First-principles data

formula	space group	observed	theory	result
NaCl-type OSr	-	band gap = 5.7 eV	DFT-HSE06	calculated band gap 4.79 eV
rhombohedral O8Ru3	R3, no. 146	-	DFT-r2SCAN	shear modulus 95 GPa; Young's modulus 217 GPa
trigonal Au5Ru3	P-3m1, no. 164	-	DFT-r2SCAN	V/N 16.0 Å³ per atom
hexagonal LiZnSb	P63mc	-	r²SCAN+rVV10	V/N 19.9 Å³ per atom